DFT results

formula	case	theory	remark	molecular adsorption energy (negative if bound) [eV]
bare TiN(100)	(ethylcyclopentadienyl)(pyrrolyl)ruthenium adsorbed on a full inhibitor layer of acetylacetone (enol) (bound by Hacac → C5H7O2* + ½ H2; 3.4 per nm²), 1.78 nm² cell	rev-vdW-DF2//r2SCAN+rVV10	not checked against measurements; its electronic state is in doubt	-0.50